{"compound": "Rb3CeNd2Se6", "space_group": "C2/m", "method": "r2SCAN+rVV10", "net moment without the 4f moments of Nd [μB per formula unit]": 1, "magnetisation without the 4f moments of Nd [T]": 0.030}
{"compound": "Ce5NdN6", "space_group": "C2/m", "method": "r²SCAN", "net moment without the 4f moments of Nd [μB per formula unit]": 3.25, "magnetisation without the 4f moments of Nd [T]": 0.19, "spin polarisation at Fermi level percent without the 4f moments of Nd": 69}
{"compound": "tetragonal NdGdOs2P2O2", "space_group": "P4mm", "method": "r²SCAN", "net moment without the 4f moments of Nd [μB per formula unit]": 0.00}
{"compound": "triclinic Nd2GdAuO6", "space_group": "P-1", "method": "r²SCAN", "net moment without the 4f moments of Nd [μB per formula unit]": 0.00}